Simulation summary

Sc4Hf3ZrN8 (space group R-3m), neutral Zr antisite on the Hf site, 32 atoms per supercell by HISS -> DOS within ~0.4 eV of EF 0.184 states/eV per atom
Zr3V3C (space group Fd-3m) by PBEsol -> DOS within ~0.4 eV of EF 1.203 states/eV per atom